r2SCAN predicts that an O atom (bonded to 3 Ga; 3.95 Å from the defect) at interstitial H (charge +1; as a hydroxyl; nearest metals Zn at 2.3 Å, Ga at 2.4 Å, Zn at 2.5 Å, Ga at 2.7 Å and Ga at 3.2 Å) in amorphous Ga-Zn oxide (Ga:Zn = 2:1) (remark: not checked against measurements; a learned potential made the glass; includes a lasting rearrangement of the glass; without the cell's charged background, about 0.2 eV higher per unit of positive charge; with the core hole its sign may differ) has an initial-state O 1s core-level binding energy shift relative to the O average in the defect-free film of 0.15 eV and an O 1s binding energy shift in the initial-state approximation, relative to the same atom without the defect of -0.10 eV.
HSE06-D3(BJ)//r²SCAN+rVV10 predicts that the reaction O-H* + SiH2Cl2 → O-SiH2Cl* + HCl (first ligand exchange) on hydroxylated monoclinic ZrO$_2$(-111) surface with a bridging OH density of 4.5 nm⁻² (slab model with a 1.33 nm² lateral cell) (remark: not checked against measurements) has an adsorption energy before reaction (negative if bound) of -2.18 eV and a reaction energy from separated reactants to separated products of -1.35 eV.
r2SCAN gives a Ga atom (with a share of the trapped electrons; neighbours O at 1.92, 1.94 and 2.05 Å; nearest metal In at 2.87 Å; 2.45 Å from the defect) at interstitial H (charge -1; as a hydroxyl; nearest metals Ga at 2.4 Å, Ga at 2.5 Å, In at 2.6 Å, In at 2.7 Å and Zn at 3.2 Å) in amorphous indium gallium zinc oxide with an atomic ratio of In:Ga:Zn = 3:1:2 (remark: not checked against measurements; a learned potential made the glass; it may ionize in a larger cell; metals trap two of the electrons, and in HSE06 such forms are almost never as stable as charge +1; without the cell's charged background, about 0.2 eV higher per unit of positive charge; with the core hole its sign may differ) an initial-state Ga 1s core-level binding energy shift relative to the Ga average in the defect-free film of 0.44 eV and a Ga 1s binding energy shift in the initial-state approximation, relative to the same atom without the defect of 0.03 eV.
HSE06 on r²SCAN geometries gives the recoil ejection of ZnCl from the surface of initially bare wurtzite ZnO(10-10), then modified (O replaced by 2 Cl: 4.5 per nm²) (kick along the outward normal to the group ZnCl as a whole with ligands that it shared with its neighbours, which has 1 Zn-O, 2 Zn-Cl and 1 Cl-Zn bonds to the surface and whose Zn lies 1.23 Å below the highest atom, 1.34 nm² cell at 0 K) (remark: not checked against measurements) an unrelaxed removal energy of neutral ZnCl (all atoms fixed) of 6.44 eV.
DD-PBE0 on HSE06 geometries gives fluorine on the carbon site paired with vanadium on the silicon site in 4H-SiC (4H polytype, charge +1, spin 3/2, on the hexagonal site of C and the quasi-cubic site of Si, about C1 symmetry, nucleus: V with 3 C at 2.00 to 2.04 Å and 1 F at 2.05 Å, part of the defect and with the most spin) (remark: not checked against measurements; this charge is never the stable one; a state with opposed spins is lower; the ground state is unsure; the sign means little, as η is near 1) a C$_Q$(⁵¹V) of -5.77 MHz.
harmonic transition-state theory on rev-vdW-DF2 gives the reaction Ru(Me-amd)2(CO)2* + O* → Ru(Me-amd)2(CO)* + CO2* on Ru(0001) precovered with 5.0 O per nm² (1.59 nm² cell, Me-amd: N,N'-dimethylacetamidinate) (remark: this method missed its lab check on clean surfaces' barriers; the barrier may be far too high, as the path may not begin at the reactant's lowest pose; a lower path, on which other bonds change too, may exist; the barrier may be too low, as DFT didn't follow the whole path; DFT didn't follow the whole path; may be too fast, as any rise to the separated fragments isn't counted) a log10 k$_{fwd}$ (s⁻¹ per site, unit coverages) at 200 °C of -13.6, a log10 k$_{fwd}$ (s⁻¹ per site, unit coverages) at 300 °C of -8.6 and a log10 k$_{fwd}$ (s⁻¹ per site, unit coverages) at 400 °C of -5.1.
r²SCAN+rVV10 gives a single adatom of Au on a one-layer-thick MoSe$_2$ sheet a closest Se separation at the energetically most favourable adsorption site of 2.79 Å, a vertical distance above the outermost atom of the clean surface, at the minimum-energy site of 2.06 Å, a Bader charge in the most favourable adsorption site of -0.06 e and an abs(m$_s$) of the adatom from Hirshfeld partitioning, lowest-energy adsorption site of 0.51 μ_B.
HSE06 predicts that aluminum on the hafnium site paired with nitrogen on the oxygen site (Al$_{Hf}$–N$_{O}$) in polar orthorhombic HfO$_2$ in Pca2$_1$ (charge -1, spin 1/2, on the O site with 3 Hf at a mean 2.10 Å, about C1 symmetry, nucleus: O with 3 Hf at 2.02 to 2.10 Å, 2.9 Å from the atom with the most spin) (remark: the electron may be partly the host's own; the sign means little, as η is near 1) has a ¹⁷O NQCC of -0.96 MHz and an EFG asymmetry parameter η of 0.91.
r²SCAN+rVV10//rev-vdW-DF2 gives C2H5 adsorbed on Rh(111) precovered with 3.0 CH2CHCH2 per nm² (1.01 nm² cell) (remark: the same calculation in rev-vdW-DF2 missed its lab check on clean surfaces; the slab's lower magnetic state isn't used) a formation energy (reference species: CH$_4$(g), H$_2$(g)) of 1.05 eV and a coverage-induced change in adsorption energy from the clean surface (positive if weaker) of 0.11 eV.
r²SCAN on HSE06 geometries gives iron on the lanthanum site (Fe$_{La}$) in A-La$_2$O$_3$ (charge +3, spin 2, about C1 symmetry, nucleus: O with 5 La at 2.61 to 2.81 Å and 4 O at 2.87 to 2.95 Å, 3.43 Å from the atom with the most spin) (remark: this charge is never the stable one; a lower, rearranged state exists; in a test radical the isotropic part was over 25% off the all-electron value) an isotropic ¹⁷O hyperfine constant A$_{iso}$ of -23.0 MHz and a ¹⁷O anisotropic hfi parameter (A∥ − a)/2 of -30.3 MHz.
r²SCAN+rVV10 gives the band of the symmetric N-H stretch of weakly hydrogen-bonded NH2 bonded to Ga (4 modes per cell) at the reacting site before the step N-H* + HfCl4 → N-HfCl3* + HCl on (10-10) surface of GaN with one NH$_2$ group bonded to each outermost gallium and one hydrogen atom to each outermost nitrogen (computational cell 1.0 nm² in area) a lower end of the band's harmonic frequency range of 3392 cm^-1 and a highest harmonic normal-mode frequency within the band of 3405 cm^-1.
r2SCAN gives Zn segregant at the N-terminated Ir(111)/TiN(111) coincidence interface (most stable solute position, Γ = 1/1.02 atoms/nm², 16:13 interface supercell, twisted by 13.9°, TiN lattice strained 0.8% and 0.8%) (remark: an idealized interface, with no sites tried inside the TiN) a distance between the zinc solute and its closest nitrogen neighbor of 2.37 Å, a distance between the zinc solute and its closest iridium neighbor of 2.50 Å, a distance between the zinc solute and its closest titanium neighbor of 3.02 Å, a Bader charge on the Zn solute atom of 0.79 e and a Voronoi volume V$_V$ of solute Zn of 14.2 Å³.
r2SCAN gives lithium on the gallium site paired with titanium on the gallium site (Li$_{Ga}$–Ti$_{Ga}$) in monoclinic Ga$_2$O$_3$ (lowest-energy configuration for each charge state) (remark: not checked against measurements) a relaxation volume in charge state +1 with the Fermi level at the valence band maximum of 4.3 Å³ and a relaxation volume of the defect with charge +1, electron chemical potential at the CBM of 11.5 Å³.
ωB97M-V//ωB97X-D3(BJ) gives the gas-phase dissociation ScEt2(NH2)⁺ → ScEt2 + NH2⁺ (remark: not checked against measurements) an energy of dissociation at 0 K of 8.29 eV.
r2SCAN predicts that an O atom (bonded to 4 Zn; 3.59 Å from the defect) at an O vacancy (charge +2; the missing O was bonded to 1 Ga and 3 Zn; nearest metals Zn at 1.8 Å, Zn at 2.1 Å, Zn at 2.3 Å, Ga at 2.5 Å and Zn at 3.2 Å) in amorphous Ga-Zn oxide (Ga:Zn = 1:5) (remark: such values missed their lab check; a learned potential made the glass) has a ¹⁷O QCC (C_Q) of -1.94 MHz and an EFG asymmetry parameter η of 0.71.
HSE06 on r²SCAN geometries gives an O atom (bonded to 2 In, 1 Ga and 1 Zn; 3.28 Å from the defect) at interstitial H (charge +1; as a hydroxyl; nearest metals In at 2.6 Å, In at 2.7 Å, In at 2.8 Å, In at 2.9 Å and Ga at 3.1 Å) in amorphous indium gallium zinc oxide with an atomic ratio of In:Ga:Zn = 4:2:3 (remark: such values missed their lab check; a learned potential made the glass) a ¹⁷O QCC (C_Q) of 1.43 MHz.